Simulation summary

When CHCHCCHC adsorbed on Si-terminated C49-TiSi2(021) (axes a < c < b) is calculated with optB88-vdW//rev-vdW-DF2 (remark: the same calculation in rev-vdW-DF2 missed its lab check), the formation energy relative to CH₄(g) and H₂(g) is 5.28 eV.

We ran DD-PBE0 on the F_O defect in a-In-Ga-O (In/Ga = 1/1) (at an O site originally bonded to Ga at 1.83 Å, In at 2.09 Å, In at 2.10 Å, Fermi level at the conduction band minimum, against ½F2 and ½O2) (remark: a learned potential made the glass; not checked against measurements; one site in one model; the ion has left its site, so it's more like an interstitial near a neutral vacancy) and found that its energy of formation for charge state -1 is 0.37 eV.

We ran optB88-vdW//rev-vdW-DF2 on COH(ads) on NbSi₂(101̄2) with Si termination (remark: the same calculation in rev-vdW-DF2 missed its lab check) and found that its formation energy w.r.t. CH₄(g) + H₂O(g) + H₂(g) is 1.78 eV.

We ran HSE on an O vacancy near the interface of amorphous Al2O3 on amorphous InGaZnO4 (0.4 Å into the amorphous Al2O3 from interface 2, at a site bonded to 2 Al + 2 In, Fermi level at the VBM of amorphous InGaZnO4, against O2 molecules) (remark: one site in one model; not checked against measurements) and found that its formation energy for a defect charge of +1 is 2.40 eV and its formation energy for a defect charge of 0 is 4.89 eV.

We ran HSE on F_O in amorphous In-Ga-Zn-O (In:Ga:Zn = 5:1:6) (mean over 3 sites with 3 In around the defect's anion, Fermi level at the conduction band minimum, against ½F2 and ½O2) (remark: a learned potential made the glass; not checked against measurements; some sites trap no further electrons; some of its traps are shallow in r2SCAN, and may ionise in a larger cell) and found that its energy of formation for charge state -1 is 0.08 eV.

When F interstitial in amorphous In-Ga-Zn-O (In:Ga:Zn = 2:2:1) (at a site where it rests at charge -1 as a fluoride ion, with F bonded to Zn at 2.01 Å, In at 2.24 Å, In at 2.27 Å, Fermi level at the conduction band minimum, against ½F2) is calculated with HISS (remark: a learned potential made the glass; not checked against measurements; one site in one model), the energy of formation for charge state -1 is -4.56 eV.

We ran RPBE//rev-vdW-DF2 on Al(C2H5)I adsorbed on Al-terminated θ-CuAl2(001) (remark: the same calculation in rev-vdW-DF2 missed its lab check) and found that its ΔEf [Al(s), CH₄(g), HI(g), H₂(g) reference] is 0.03 eV.

When a V_O filled by one H in amorphous In-Ga-O, In:Ga = 3:1 (mean over sites, Fermi level at the conduction band minimum, against ½O2 and ½H2) is calculated with HSE (remark: a learned potential made the glass; not checked against measurements; some of its traps are shallow in r2SCAN, and may ionise in a larger cell), the energy of formation for charge state -1 is 4.93 eV.

We ran RPBE//rev-vdW-DF2 on Mo(CH3NCH2)(N(CH3)2) adsorbed on Mo(110) (remark: the same calculation in rev-vdW-DF2 missed its lab check) and found that its ΔEf [Mo(s), CH₄(g), NH₃(g), H₂(g) reference] is 4.12 eV.

When NH2NH adsorbed on Ir(211) is calculated with RPBE//rev-vdW-DF2 (remark: the same calculation in rev-vdW-DF2 missed its lab check), the formation energy relative to NH₃(g) and H₂(g) is 1.05 eV.

When a single H atom bound to the Si-terminated tetragonal MoSi₂(112) slab already carrying 14.5 O adatoms per nm² (1.24 nm² cell) is calculated with r²SCAN+rVV10//rev-vdW-DF2 (remark: the same calculation in rev-vdW-DF2 missed its lab check on clean surfaces; the surface itself rearranges; the layer has a lower arrangement that the search missed; may include a further rebuilding of the surface), the H₂(g)-referenced formation energy is -0.57 eV and the change in adsorbate binding energy from the clean surface (positive = weakened, negative = strengthened) is 0.05 eV.

When interstitial H₂ in a-InGaZnO with In:Ga:Zn = 2:1:1 (mean over sites beside voids, Fermi level at the conduction band minimum, against H2 gas) is calculated with HSE06 (relaxed in HSE06) (remark: a learned potential made the glass; not checked against measurements), the energy of formation at charge 0 with H₂ remaining intact is 0.26 eV.